According to B3LYP-D4/C-PCM, Ga–P bond scission in Ga(OH)2(H2O)-PH2, a molecular model of GaP, via acidic hydrolysis with H3O⁺ in water (with 4 extra water molecules treated explicitly, 1 mol L⁻¹ etchant, via hydrolysis) (remark: this method missed its lab check; the metal has fewer neighbors than in many solids, so may react far more easily than its film; the metal may hold too few waters; ωB97M-V's barriers on metals are below measured ones) has a rise in G at 25 °C evaluated between the same two points as the ωB97M-V barrier of 60.4 kJ/mol. At the B3LYP-D4/C-PCM level, Zn-O bond cleavage in Zn(OH)(H2O)2-OSn(OH)3 (a cluster model for In, Ga, Zn or Sn oxides such as IGZO or ITO) by OH⁻ in aqueous solution (with 3 extra water molecules treated explicitly, 1 mol L⁻¹ etchant, via hydrolysis) (remark: this method missed its lab check; the metal has fewer neighbors than in many solids, so may react far more easily than its film; the metal may hold too few waters; ωB97M-V's barriers on metals are below measured ones; forms with a further bridge, which can be much lower, were left out) shows a rise in G at 25 °C evaluated between the same two points as the ωB97M-V barrier of 61.2 kJ/mol. At the B3LYP-D4/C-PCM level, the cleavage of the Si–Si bond in the Si cluster model Si(SiH3)2(OH)-SiH3 by H3PO4 in water (direct mechanism with no adduct intermediate, 3 additional explicit waters, etchant concentration 1 mol/L) (remark: this method missed its lab check) shows a rise in G at 25 °C evaluated between the same two points as the ωB97M-V barrier of 122.1 kJ/mol. According to B3LYP-D4/C-PCM, the aqueous cleavage of the Si-O bond of Si(OH)-O at a corner of the cube Si8O12, whose other corners bear H (a cluster model of SiO2) by HF with H3O⁺ (associative mechanism, 3 additional explicit waters, preformed etchant complex at 1 mol/L) (remark: this method missed its lab check) has a rise in G at 25 °C evaluated between the same two points as the ωB97M-V barrier of 86.6 kJ/mol. According to B3LYP-D4/C-PCM, the cleavage of the Si–Si bond in the Si cluster model Si(OH)3-SiH3 by NH3 in water (microsolvated by 3 extra waters, 1 mol/L etchant, associative route) (remark: this method missed its lab check) has a rise in G at 25 °C evaluated between the same two points as the ωB97M-V barrier of 106.5 kJ/mol. At the B3LYP-D4/C-PCM level, SiF3–CH3 + HF (aqueous Si–C cleavage, low-k organosilicate cluster model) (microsolvated by 6 extra waters, 1 mol/L etchant, associative route) (remark: this method missed its lab check) shows a rise in G at 25 °C evaluated between the same two points as the ωB97M-V barrier of 164.8 kJ/mol. At the B3LYP-D4/C-PCM level, the aqueous cleavage of the Si-H bond of Si(SiH3)(PH2)(OH)-H (a cluster model of silicon with phosphorus) by HF (microsolvated by 3 extra waters, 1 mol/L etchant, associative route) (remark: this method missed its lab check) shows a rise in G at 25 °C evaluated between the same two points as the ωB97M-V barrier of 74.2 kJ/mol. According to B3LYP-D4/C-PCM, aqueous-phase Ge–O bond scission by F⁻ in the GeF3-OSiH3 model cluster for the oxide of SiGe (microsolvated by 3 extra waters, 1 mol/L etchant, associative route) (remark: this method missed its lab check) has a rise in G at 25 °C evaluated between the same two points as the ωB97M-V barrier of 46.4 kJ/mol. At the B3LYP-D4/C-PCM level, the aqueous cleavage of the Si-N bond of SiH2(NH2)-NHSiH3 (a cluster model of hydrogen-rich nitride or polysilazane) by water (helped by H3PO4) (3 further explicit waters, etchant at 1 mol/L, associative path) (remark: this method missed its lab check; probably overstates the barrier, as another protonated group would leave first; ωB97M-V's Si-N barriers are far below those from measured etch rates) shows a rise in G at 25 °C evaluated between the same two points as the ωB97M-V barrier of 21.9 kJ/mol. At the B3LYP-D4/C-PCM level, the aqueous cleavage of the Si-O bond of Si(OSiH3)2F-OSiH3 (a cluster model of SiO2) by OH⁻ with N(CH3)4⁺ (3 further explicit waters, etchant at 1 mol/L, its parts already together, associative path) (remark: this method missed its lab check) shows a rise in G at 25 °C evaluated between the same two points as the ωB97M-V barrier of 38.6 kJ/mol. At the B3LYP-D4/C-PCM level, the cleavage of the Si–Si bond in the Si cluster model SiH(SiH3)(OH)-SiH3 by H3PO4 in water (direct mechanism with no adduct intermediate, 3 additional explicit waters, etchant concentration 1 mol/L) (remark: this method missed its lab check) shows a rise in G at 25 °C evaluated between the same two points as the ωB97M-V barrier of 114.2 kJ/mol. At the B3LYP-D4/C-PCM level, Si–O bond cleavage by aqueous H2F3⁻ in the low-k organosilicate cluster model Si(CH3)(OH)2-OSiH3 (microsolvated by 3 extra waters, 1 mol/L etchant, associative route) (remark: this method missed its lab check) shows a rise in G at 25 °C evaluated between the same two points as the ωB97M-V barrier of 63.6 kJ/mol. At the B3LYP-D4/C-PCM level, the aqueous cleavage of the Al-O bond of [C2H8AlO8]⁺ (SMILES O=C1[O][Al+:1](<-[OH2])(<-[OH2])(<-[OH2])(<-[OH2:2])[O]C1=O, between its mapped atoms) by water (3 further explicit waters, in pure water, water exchange) (remark: this method missed its lab check; ωB97M-V's barriers on metals are below measured ones) shows a rise in G at 25 °C evaluated between the same two points as the ωB97M-V barrier of 32.5 kJ/mol. According to B3LYP-D4/C-PCM, Si–Si oxidation by HO2⁻(aq) in silicon modeled as the SiH2(OH)-SiH3 cluster (multistep oxidation in 1 M etchant with 3 extra explicit solvent waters) (remark: this method missed its lab check) has a rise in G at 25 °C evaluated between the same two points as the ωB97M-V barrier of 35.6 kJ/mol. According to B3LYP-D4/C-PCM, the Si–N bond-breaking reaction of Si(OH)3-NHSiH3 (a cluster representing silicon nitride) with HF and H3PO4 in water (associative mechanism, 3 additional explicit waters, preformed etchant complex at 1 mol/L) (remark: this method missed its lab check; ωB97M-V's Si-N barriers are far below those from measured etch rates) has a rise in G at 25 °C evaluated between the same two points as the ωB97M-V barrier of 35.9 kJ/mol. According to B3LYP-D4/C-PCM, the Al–O scission reaction between HBr and a water-solvated aluminum silicate cluster (Al(OH)2(H2O)-OSi(OH)3) (3 extra explicit H2O, [preassociated etchant] = 1 M, via initial coordination of the entering group to the metal) (remark: this method missed its lab check; the metal has fewer neighbors than in many solids, so may react far more easily than its film; the metal may hold too few waters; ωB97M-V's barriers on metals are below measured ones; forms with a further bridge, which can be much lower, were left out) has a rise in G at 25 °C evaluated between the same two points as the ωB97M-V barrier of 62.0 kJ/mol.